Simulation summary

When ZrMoZn4 [#216] (+1% (111) biaxial strain, out-of-plane dimension fixed) is calculated with HSE06, the calculated band gap is 0.0 eV.